We ran GGA-PBEsol on a neutral Ta-on-W antisite (next to 3 Mo, 4 Ta and 1 W) in Ta3W4Mo2 [P-3m1] (36-atom cell, from the pure elements) and found that its energy of formation is 0.01 eV.
We ran HSE on neutral antisite selenium on the antimony sublattice (Se_Sb) in β-KP2SbSe6 (relative to the pure elements, supercell of 40 atoms) and found that its energy of formation is 1.92 eV.
When a neutral Li interstitial in GeSi11 [P31m] (36-atom cell, Si-rich) is calculated with rev-vdW-DF2 (remark: doubtful: it includes the strain energy of another functional's geometry), the energy of formation is 0.52 eV.
We ran MACE-MPA-0 (machine-learned potential) on a neutral Co vacancy in GdCo2Ge2 [I4/mmm] (30-atom cell, from the pure elements) and found that its energy of formation is 0.86 eV.
We ran OFR2 on a neutral Zr vacancy (site 3 of 3) in Zr5C4N [Immm] (30-atom cell, from the pure elements) (remark: doubtful: it includes the strain energy of another functional's geometry) and found that its energy of formation is 7.59 eV.
We ran r²SCAN on a neutral nitrogen vacancy (V_N) (site 3 of 3) in CuFeK2C6N6 [P-1] (relative to the pure elements, supercell of 32 atoms) (remark: doubtful: it includes the strain energy of another functional's geometry) and found that its energy of formation is 3.84 eV.
We ran LDA on a neutral selenium vacancy (V_Se) (next to 3 Cr and 1 Zn) in GaCr3Zn2Se8 [R-3m] (relative to the pure elements, supercell of 28 atoms) (remark: not the ground state; doubtful: it includes the strain energy of another functional's geometry) and found that its energy of formation is 2.90 eV.
When neutral interstitial lithium (Li_i) in Ga7P4AsSb2 [Cm] (relative to the pure elements, supercell of 28 atoms) is calculated with r²SCAN, the energy of formation is 0.55 eV.